Computed values

compound & symmetry & method & E$_{form}$ [eV atom⁻¹] \\
\hline
C2 Ge1 Sn3 & #119 & PBE & 0.71 \\